First-principles data

[RPBE at r2SCAN's lattice] diamond cubic Si, Nᵢ-Sn_Si complex, charge -1, Cs symmetry, local vibrational mode: the highest of 3: harmonic wavenumber (64-site cell, one k-point) = 900 cm-1
[HSE06 at r2SCAN's lattice] low quartz (SiO₂), Oᵢ-Hᵢ complex, charge +1, C1 symmetry, local vibrational mode: the 3rd highest of 3, mainly a stretch of O-O, in a phonon gap (remark: its lab check passed, but had no case like this; may lie within the host's longitudinal optical band): harmonic wavenumber = 1016 cm-1